When Ti (hcp, P63/mmc) is measured, the work function is 4.33 eV. At the RPBE on rescaled PBEsol geometries level, the (01-14) surface of Ti [P63/mmc] (unreconstructed, vicinal to (0001)) (remark: not checked against measurements) shows a vacuum work function of 3.50 eV.

According to PBE0-D3(BJ)//ωB97X-D3(BJ), the gas-phase dissociation Y(SMe)3 → Y(SMe)2 + SMe (remark: not checked against measurements) has a 0 K bond dissociation energy of 3.80 eV.